Computed values

Cu on InAs(110) by r2SCAN → γ_int 1.02 J m-2
LaAlO₃(10-14) [R-3c]/ScPtSb(110) [F-43m] by r2SCAN+rVV10 → ideal work of separation (W_sep) 1.51 J m-2, shortest interfacial contact distance 1.98 Å, interface dipole (ID) -0.890 eV
ZrC(100) [Fm-3m]/NbN(100) [Fm-3m] by r2SCAN+rVV10 → ideal work of separation (W_sep) 1.59 J m-2, shortest interfacial contact distance 2.05 Å, work function difference (ZrC minus NbN) 0.930 eV
GdInO₃(10-10) [P6₃cm]/TbNiSb(100) [F-43m] heterojunction by r2SCAN+rVV10 with HSE06 band edges (remark: 4f levels left out) → valence band offset of GdInO₃ with respect to TbNiSb -3.14 eV, conduction band offset of GdInO₃ with respect to TbNiSb -0.0461 eV
RbSmSe₂(10-14) [R-3m]/ZnGeP₂(110) [I-42d] by r2SCAN+rVV10 → ideal work of separation (W_sep) 0.497 J m-2, shortest interfacial contact distance 2.49 Å, interface dipole (ID) -1.02 eV
Mo(110) [Im-3m]/Bi₂Al₄O₉(010) [Pbam], lattice match 2 by r2SCAN+rVV10 (remark: this method failed a lab check: work of separation) → ideal work of separation (W_sep) 2.11 J m-2
CuGaSe₂(110) [I-42d]/TbNiSb(110) [F-43m] heterojunction by r2SCAN+rVV10 with HSE06 band edges (remark: 4f levels left out) → valence band offset of CuGaSe₂ with respect to TbNiSb -0.560 eV, conduction band offset of CuGaSe₂ with respect to TbNiSb 0.356 eV
SrGa₂Te₄(010) [Cccm]/Ca₃GeO(110) [Imma] heterojunction by r2SCAN+rVV10 with HSE06 band edges → valence band offset of SrGa₂Te₄ with respect to Ca₃GeO -1.15 eV, conduction band offset of SrGa₂Te₄ with respect to Ca₃GeO -0.917 eV
junction between Si and Ge₀.₁₂₅Si₀.₈₇₅ (substrate: Si(001)) by HSE06 with spin–orbit coupling → conduction band offset of Ge0.125Si0.875 with respect to Si 0.0322 eV, valence band offset of Si with respect to Ge0.125Si0.875 -0.132 eV, calculated E_g(Si) 1.12 eV, calculated E_g(Ge0.125Si0.875) 1.02 eV
MgAl₂O₄(110) [Fd-3m]/InSb(110) [F-43m] heterojunction by r2SCAN+rVV10 with HSE06 band edges → valence band offset of MgAl₂O₄ with respect to InSb -3.45 eV, conduction band offset of MgAl₂O₄ with respect to InSb 3.73 eV
MoSe2 on WTeSe by r2SCAN+rVV10 → binding energy E_b 17.4 meV/Å^2, interlayer distance 3.52 Å, interfacial dipole shift 0.0116 eV
NiAl(110) [Pm-3m]/BAs(110) [F-43m] interface by r2SCAN+rVV10 with HSE06 band edges (remark: this method failed a lab check: a barrier's change between two metals on one substrate) → electron barrier height 1.30 eV, hole barrier height 0.458 eV